Simulation summary

* hydroxylated (1̄11) surface of monoclinic HfO₂ with 2.3 terminal OH/nm² and 2.3 bridging OH/nm², band of the skeletal bend at C bonded to C and two O (mixed with the skeletal bend at C bonded to C and three F; the lower in wavenumber of 2 such; one mode per cell) at the reacting site after the step OH* + CF3COOH → O2CCF3* + H2O, slab model with a cell area of 1.3 nm²: r²SCAN+rVV10 (remark: not checked against measurements; the product may have lower forms) absolute IR intensity A per cell (E-field perpendicular to the surface) 0.4 km/mol